r²SCAN+rVV10 gives Cu2Ag4GaSn (space group Amm2, no. 38) (remark: doubtful: the cell and its end members may not have kept one structure) an excess enthalpy over a mechanical mixture of P-6m2 Cu6GaSn and P-6m2 Ag6GaSn of 65.13 meV per atom.